Simulation summary

Q: What does HSE06@PBE give for SnHfS3 [Pnma]?
A: The calculated band gap is 1.44 eV.

Q: What does PBEsol+D3 give for the (10-10) wurtzite HgTe surface [No. 186] (slab thickness = 8.0 Å)?
A: The calculated band gap is 1.14 eV.
When bulk HgTe (F-43m) is measured, the band gap is 0.0 eV (300 K).

Q: What does HSE06@PBE give for the gallium hafnium molybdenum oxide Ga2HfMoO8 [No. 8]?
A: The calculated band gap is 3.45 eV.

Task: estimate the GGA-PBE result for the (0001) C40 TaSi2 surface [No. 180] (slab thickness = 10.9 Å).
Answer: calculated band gap 0.00 eV
Experiment gives bulk TaSi2 (P6222) a band gap of 0 eV (a metal, no gap).

Task: estimate the HSE06@PBE result for the (010) Na2ZnGeO4 surface [No. 20] (slab thickness = 7.7 Å).
Answer: calculated band gap 3.93 eV

Task: estimate the GGA-PBE result for intermetallic ZrCuInBi [No. 129].
Answer: calculated band gap 0.00 eV

Task: estimate the HSE06@PBE result for the (11-20) CuPt-ordered InP0.5As0.5 surface (slab thickness = 4.2 Å).
Answer: calculated band gap 2.31 eV

Q: What does PBEsol+D3 give for Sr2Br2ClI [P3m1]?
A: The calculated band gap is 3.01 eV.